[HSE06] Ir2Cu3Al3 (P3m1): density of states within about 0.2 eV of the Fermi level = 0.245 states/eV per atom
[HSE06] Pd2Se3, neutral palladium monovacancy in a sheet, supercell of 20 atoms, under palladium-rich conditions (remark: doubtful: it includes the strain energy of another functional's geometry): formation energy = 2.88 eV
[SevenNet-l3i5 (machine-learned potential)] ZrNbGa (P4/nmm): formation energy = -0.39 eV per atom
[r²SCAN] Ag6Ga4Al2Se5S7 (P1): electron effective mass = 0.17 electron masses
[r²SCAN] RbInAs (C2/m): lattice constant a = 11.40 Å, lattice constant b = 4.407 Å, lattice constant c = 8.101 Å
[r2SCAN-L] MgHgO2 (C2/c), (001) surface plane, 10.7 Å thin film: calculated band gap = 2.35 eV
[r²SCAN] V2MoAu (P4/mmm), mercury substituting for gold, 1-in-8 replacement: lattice constant a = 3.147 Å, lattice constant c = 6.027 Å, mean distance from the doped site to its 14 nearest neighbours = 2.924 Å, change in volume per atom = 0.522 %
[GGA-PBEsol] Sc5Se4S (Immm) (remark: without LO-TO splitting): highest zone-center phonon = 333 cm⁻¹